| formula | symmetry | case | theory | remark | result | lab value |
|---|---|---|---|---|---|---|
| La4Te3S | Pm-3m | - | r2SCAN+rVV10 | - | avg. imaginary dielectric constant from band-to-band transitions (800–2500 nm) 3.44; mean absorption cross section per unit volume of a small sphere in water at wavelengths from 700 to 1350 nm 23.2 μm² per μm³; mean absorption cross section per unit volume of a small sphere in water at wavelengths from 400 to 700 nm 23.6 μm² per μm³ | - |
| Ca3Pd2 | I4/mmm, No. 139 | - | r2SCAN+rVV10 | - | V/N 25 Å³ per atom | - |
| Li5Ca3Ag2 | P4/mbm | - | DFT (r2SCAN) | - | V/N 25 Å³ per atom | - |
| YCrO4F | C2/m | - | hybrid DFT (HSE06) | - | ω_max(Γ) in HSE06 without LO-TO splitting 1036 1/cm; IR intensity of the strongest mode (HSE06) 1407 km/mol per formula unit; volume-normalized sum of all IR mode intensities calculated with HSE06 50.45 km/mol per Å³; strongest IR line intensity normalized to the sum of all IR intensities, calculated with HSE06 27 %; frequency ω of the mode with the highest IR intensity at the HSE06 level 840 1/cm | - |
| BaSrAuSi3 | Fmmm, No. 69 | (0 1 0)-oriented surface | DFT (r2SCAN) | - | work function 1.9 eV | - |
| La3YO | Pm-3m, No. 221 | - | isotropic Eliashberg theory in r2SCAN | - | r2SCAN-based isotropic Migdal–Eliashberg critical temperature corrected for spin-orbit interaction where applicable 1.1 K | - |
| HfSiAs | P4/nmm, No. 129 | - | DFT (r2SCAN) | - | magnetization M 0.0 μ_B/atom | - |
| MnAl2O4 spinel | Fd-3m, No. 227 | - | r2SCAN+U | without scattering by spins | a-axis lattice thermal conductivity κ_lat at 300 K (r2SCAN+U, phonon BTE) 18.79 W/(m K); b-axis κ_L at 300 K from the phonon BTE with r2SCAN+U 18.79 W/(m K); κ_ph ∥ c (300 K, BTE, r2SCAN with Hubbard U) 18.79 W/(m K); maximum directional κ_L at 300 K from the r2SCAN+U phonon Boltzmann transport equation 18.79 W/(m K); average lattice thermal conductivity of the isotopically pure crystal at 300 K (BTE, r2SCAN+U) 18.81 W/(m K) | - |
| MgRuSn2 | P42/mnm, No. 136 | - | DFT (r2SCAN) | - | magnetization M 0.0 μ_B/atom | - |
| ferroelectric orthorhombic ZrO2 | - | (1 1 1)-oriented surface | DFT (r2SCAN) | - | surface energy σ 1.4 J/m2 | ZrO2 (amorphous): mean surface energy 0.7 J/m² (surface enthalpy, derived from experimental data) |
| Cu2SiO3 | Cmc21, No. 36 | (1 1 0)-oriented surface | DFT (r2SCAN) | - | surface energy σ 0.6 J/m2 | - |
| Sc3MgC4 | Immm, No. 71 | - | DFT (r2SCAN) | - | V/N 12 Å³ per atom | - |
| μ-Nb6Fe7 | - | - | r2SCAN, from the optical spectrum | - | conduction-electron plasma energy 2.36 eV | - |
| LaMg4Zn2 | Cmmm, No. 65 | - | DFT (r2SCAN) | - | bandwidth of hyperbolic dispersion 0.00 eV; C* 2; lightness L* 85; a* (redness/greenness) -1; CIE 1976 colour parameter b* 2; smallest principal value of ħω_p 4.30 eV | - |
| Sc4HfN5 | Immm | (010) surface | DFT (r2SCAN) | - | surface energy σ 1.5 J/m2 | - |
| Sc6Co5 | Immm, No. 71 | - | DFT (r2SCAN) | - | mass density 5.13 g cm⁻³; formation energy ΔE_cp relative to the most competing phases 60 meV/atom; cohesive energy per atom 4.55 eV/atom; D(E_F) 0.38 per eV per atom | - |
| Ti5VC3 | C2/m | - | DFT (r2SCAN) | - | V/N 13 Å³ per atom | - |
| Nb2PS10 | P21212, No. 18 | - | r2SCAN+D4 | - | mass density 2.72 g cm⁻³; formation energy ΔE_cp relative to the most competing phases -6 meV/atom | - |
| La2PdGa3 | Pmc21, No. 26 | spin-orbit: if heavy | isotropic Eliashberg theory in r2SCAN | - | r2SCAN-based isotropic Migdal–Eliashberg critical temperature corrected for spin-orbit interaction where applicable 3.2 K | - |
| LaSc4Pd5 | P4/mmm, No. 123 | - | DFT (r2SCAN) | - | mass density 7.42 g cm⁻³; formation energy ΔE_cp relative to the most competing phases 18 meV/atom; cohesive energy per atom 4.93 eV/atom; D(E_F) 0.52 per eV per atom | - |
| rock-salt SrPo | - | - | DFT (r2SCAN) | - | LTC in the direction of easiest heat flow at 300 K from the phonon Boltzmann equation at the r2SCAN level 6.28 W/(m K) | - |
| MgZrO3 | R-3, No. 148 | temperature: 300 | Boltzmann equation in r2SCAN | - | BTE-calculated mean phonon thermal conductivity κ_ph at 300 K using the r²SCAN functional 8.94 W/(m K); minimum principal component of κ_ph(300 K) from the BTE at the r²SCAN level 8.79 W/(m K); ratio of maximum to minimum directional lattice thermal conductivity at 300 K from the Boltzmann transport equation with the r2SCAN functional 1.05; average phonon linewidth-to-frequency ratio at 300 K from the Boltzmann transport equation with r2SCAN 1.90 %; off-diagonal share of the lattice thermal conductivity at 300 K from r2SCAN Boltzmann transport 5.00 % | - |
| CaIr2GaSi | P4/nmm, No. 129 | (1 0 4)-oriented surface | DFT (r2SCAN) | - | surface energy σ 1.6 J/m2 | - |
| BaRh2Si9 | C2/c, No. 15 | (0 0 1)-oriented surface | DFT (r2SCAN) | - | surface energy σ 1.2 J/m2 | - |
| Heusler Pd2MnGe | - | - | r2SCAN+DMFT at 600 K with a fixed double counting | - | sensitivity of the electrical resistivity to a factor-of-ten decrease in the assumed scattering rate 27 %; S²σ (paramagnetic, DMFT, T = 600 K) 7.2 μW/(cm K²); electronic contribution to the thermal conductivity of the paramagnetic phase at 600 K (DMFT) 19.8 W/(m K) | - |
| Ti5O | C2/c, No. 15 | (3 1 0)-oriented surface | DFT (r2SCAN) | - | surface energy σ 2.3 J/m2 | - |
| TlBa2FeO5 | Cmc21, No. 36 | (0 2 1)-oriented surface | r2SCAN+U | may be polar | surface energy σ 0.9 J/m2 | - |
| CrO(PO4) | Pnma, No. 62 | - | r2SCAN+rVV10 with the gap of HSE06, with independent particles | - | 365 nm k value of the film 0.04; n (film, λ = 365 nm) 2.30 | - |
| TmRuZn | Pnma | - | anisotropic Eliashberg theory in r2SCAN | - | r2SCAN superconducting critical temperature from the anisotropic Eliashberg equations 0.0 K | - |
| Sr3Ir2O9 | R-3c | - | DFT (r2SCAN) | - | shear modulus 20 GPa; Young modulus 55 GPa | - |
| Sc3Rh4Hg | R-3m, No. 166 | (01-18)-oriented surface | DFT (r2SCAN) | - | surface energy σ 1.7 J/m2 | - |
| Li2GeS3 | Cmc21, No. 36 | - | DFT (r2SCAN) | - | V/N 20 Å³ per atom | - |